BiCdO₂Cl (P2₁/m) was studied in RPBE (remark: it relaxed far from the starting structure), where its theoretical electronic band gap equals 2.8 eV.